Computed values

C2SiTi (P3m1), biaxially strained by +2% in the (0001) plane | DFT (PBE) | total energy per atom referenced to zero strain: 8.512 meV atom⁻¹ | mean in-plane stress (negative in compression): 5.703 GPa
nevskite (bismuth monoselenide) (P-3m1), -2.4% biaxial (0001) strain at constant perpendicular cell length | PBE+D3(BJ) | total energy per atom referenced to zero strain: 12.95 meV atom⁻¹ | mean in-plane stress (negative in compression): -3.003 GPa
Al (Fm-3m), +1% uniaxial strain along [111] | PET-OMAD-S (machine-learned potential) | total energy per atom referenced to zero strain: 0.542 meV atom⁻¹ | σ (uniaxial, tension positive): 1.058 GPa
HgZnAl6 (P4/mmm), -1.2% biaxial strain in the (110) plane | PET-OMat-S (machine-learned potential) | total energy per atom referenced to zero strain: 0.593 meV atom⁻¹ | mean in-plane stress (negative in compression): -0.486 GPa
2H-tin disulfide (P-3m1), biaxially strained by -1.6% in the (0001) plane | PBE+D3 | total energy per atom referenced to zero strain: 5.972 meV atom⁻¹ | mean in-plane stress (negative in compression): -2.483 GPa
GeO6SnZn2 (R3), +1.6% biaxial (0001) strain at constant perpendicular cell length | DFT (PBEsol) | total energy per atom referenced to zero strain: 7.668 meV atom⁻¹ | mean in-plane stress (negative in compression): 7.562 GPa
BiPb11 (Pmm2), +1.6% axial strain in the [001] direction | optB88-vdW (remark: doubtful: the k-mesh, or the interpolation on it, may be too coarse) | total energy per atom referenced to zero strain: 1.343 meV atom⁻¹ | σ (uniaxial, tension positive): 0.723 GPa
beta-silicon nitride, biaxially strained by +1% in the (0001) plane | DFT (PBE) | total energy per atom referenced to zero strain: 3.612 meV atom⁻¹ | mean in-plane stress (negative in compression): 5.372 GPa
cubic perovskite potassium zinc fluoride (Pm-3m), uniaxial strain ∥ [001]: -2.4%, transverse dimensions constant | DFT (r2SCAN) | total energy per atom referenced to zero strain: 3.739 meV atom⁻¹ | σ (uniaxial, tension positive): -3.935 GPa
CdGa2GeN4 (I-4), biaxially strained by -0.75% in the (001) plane | SevenNet-l3i5 (machine-learned potential) | total energy per atom referenced to zero strain: 0.890 meV atom⁻¹ | mean in-plane stress (negative in compression): -1.521 GPa
Chevrel-phase Mo6NaSe8, +2.4% biaxial (0001) strain at constant perpendicular cell length | PET-MAD-S 1.6 (machine-learned potential) | total energy per atom referenced to zero strain: 4.969 meV atom⁻¹ | mean in-plane stress (negative in compression): 1.479 GPa
HfO5W (Pm), biaxially strained by -3% in the (010) plane | DFT (PBEsol) | total energy per atom referenced to zero strain: 35.01 meV atom⁻¹ | mean in-plane stress (negative in compression): -13.28 GPa
CoCu2Ni (Pmm2), +1% axial strain in the [001] direction | EAM (force field) | total energy per atom referenced to zero strain: 0.643 meV atom⁻¹ | σ (uniaxial, tension positive): 1.770 GPa
BrGe2P, isolated sheet, uniaxial Δa/a_0 = -2.4%, with a the shortest lattice vector | DFT (PBE) | total energy per atom referenced to zero strain: 3.854 meV atom⁻¹ | 2D uniaxial stress σ (positive in tension): -2.382 N/m
AlCo2Ti (P4/mmm), -3% axial strain in the [001] direction | EAM (force field) (remark: doubtful: it relaxed to a cell whose proportions differ from the given one's by over 8%) | total energy per atom referenced to zero strain: 2.284 meV atom⁻¹ | σ (uniaxial, tension positive): -1.954 GPa
CoSiV (F-43m), +3% biaxial (001) strain at constant perpendicular cell length | DFT (PBEsol) | total energy per atom referenced to zero strain: 32.63 meV atom⁻¹ | mean in-plane stress (negative in compression): 12.65 GPa
rutile SnO2 (P42/mnm), +2.25% shear strain between [100] and [001] | PBE+SOC | total energy per atom referenced to zero strain: 1.679 meV atom⁻¹ | σ_shear: 1.899 GPa
sodium lanthanum titanate (I-42m), uniaxial strain ∥ [001]: -2.25%, transverse dimensions constant | DFT (PBEsol) | total energy per atom referenced to zero strain: 7.229 meV atom⁻¹ | σ (uniaxial, tension positive): -8.952 GPa
ZrTiSnSe6, sheet, +2.4% biaxial strain in its plane | DFT (r2SCAN) | total energy per atom referenced to zero strain: 11.38 meV atom⁻¹ | average in-plane stress (tensile positive): 1.770 N/m
NbO6Sr2Ti (I4/m), +3% biaxial (001) strain at constant perpendicular cell length | MACE-MPA-0 (machine-learned potential) | total energy per atom referenced to zero strain: 24.73 meV atom⁻¹ | mean in-plane stress (negative in compression): 9.545 GPa
SSeZn2 (P-4m2), biaxially strained by +3% in the (001) plane | DFT (PBEsol) | total energy per atom referenced to zero strain: 9.371 meV atom⁻¹ | mean in-plane stress (negative in compression): 2.305 GPa
Al2Ga3InSb6 (P31m), biaxially strained by +2.4% in the (0001) plane | DFT (PBEsol) | total energy per atom referenced to zero strain: 11.28 meV atom⁻¹ | mean in-plane stress (negative in compression): 2.453 GPa
CdI2-type tin diselenide, +1.5% axial strain in the [1-100] direction | PBE+D3(BJ) | total energy per atom referenced to zero strain: 1.498 meV atom⁻¹ | σ (uniaxial, tension positive): 1.301 GPa
rutile vanadium dioxide, biaxially strained by -2.4% in the (110) plane | PET-OMat-S (machine-learned potential) (remark: doubtful: it relaxed to a cell whose proportions differ from the given one's by over 8%) | total energy per atom referenced to zero strain: 21.18 meV atom⁻¹ | mean in-plane stress (negative in compression): -14.44 GPa